trigonal ordered HfS1.5Se0.5 in P3m1, neutral vacant Se site, 24-atom supercell; r²SCAN+D3(BJ); mean outward NN displacement Δr around the defect: -0.003 Å; largest host-atom relaxation distance: 0.032 Å
monoclinic W3NbS5Se3 in Cm, neutral vacant W site (next to 5 S and 1 Se), 24-atom supercell; PBE+D3(BJ); mean outward NN displacement Δr around the defect: 0.019 Å; largest host-atom relaxation distance: 0.437 Å
monoclinic ordered MoSe0.75Te1.25 in Cm, neutral vacant Mo site (site 4 of 4), 24-atom supercell; rVV10; mean outward NN displacement Δr around the defect: 0.059 Å; largest host-atom relaxation distance: 0.460 Å
MoSi2C3 in P3m1, neutral Mo vacancy (site 1 of 2), 48-atom cell; GGA-PBE; mean outward NN displacement Δr around the defect: 0.018 Å; largest host-atom relaxation distance: 0.114 Å
trigonal Zr2HfCN2 in P3m1, neutral vacant N site (next to 3 Hf and 3 Zr), 24-atom supercell; GGA-PBE; mean outward NN displacement Δr around the defect: 0.050 Å; largest host-atom relaxation distance: 0.055 Å
Tl2O3 in R-3c, neutral Tl vacancy, 30-atom cell; GGA-PBE; mean outward NN displacement Δr around the defect: 0.225 Å; largest host-atom relaxation distance: 0.274 Å
monoclinic NiCo6Fe7 in P2/m, neutral vacant Co site (site 2 of 3), 28-atom supercell; GGA-PBE; mean outward NN displacement Δr around the defect: -0.086 Å; largest host-atom relaxation distance: 0.110 Å
orthorhombic MoNbGe4 in Pmc2_1, neutral vacant Mo site, 24-atom supercell; GGA-PBEsol; mean outward NN displacement Δr around the defect: -0.019 Å; largest host-atom relaxation distance: 0.234 Å